{"formula": "ZrHfN₂S", "sg": "Cm", "xc": "r2SCAN", "mean separation ⟨d⟩ between sulfur and its 4 closest neighbors [Å]": 2.669}
{"formula": "ordered Hg₀.₅Cd₀.₅Se₀.₅Te₀.₃₇₅S₀.₁₂₅", "sg": "Imm2", "xc": "PBE", "mean separation ⟨d⟩ between sulfur and its 4 closest neighbors [Å]": 2.648}
{"formula": "Zn₆Te₂SSe₃", "sg": "C2", "xc": "PBEsol", "mean separation ⟨d⟩ between sulfur and its 4 closest neighbors [Å]": 2.346, "mean separation ⟨d⟩ between tellurium and its 4 closest neighbors [Å]": 2.592}
{"formula": "ordered InAlSe₀.₅S₂.₅", "sg": "C2", "xc": "PBEsol", "mean separation ⟨d⟩ between sulfur and its 4 closest neighbors [Å]": 2.537, "mean separation ⟨d⟩ between selenium and its 4 closest neighbors [Å]": 2.595}
{"formula": "Hg₅CdS₆", "sg": "Pm", "xc": "PBE", "mean separation ⟨d⟩ between sulfur and its 4 closest neighbors [Å]": 2.590}
{"formula": "Ta₃S₄", "sg": "C2/m", "xc": "PBE", "mean separation ⟨d⟩ between sulfur and its 4 closest neighbors [Å]": 2.525}
{"formula": "Li2GeS3", "sg": "Cc", "xc": "PBE", "mean separation ⟨d⟩ between sulfur and its 4 closest neighbors [Å]": 2.396}